Simulation summary

orthorhombic TiMoCSn [#25] by DFT-PBEsol → volume per atom 17.3 Å3/atom
CdZnTe2 [P3m1], -0.8% biaxial strain in the (0001) plane by DFT-PBE → volume per atom 32.7 Å3/atom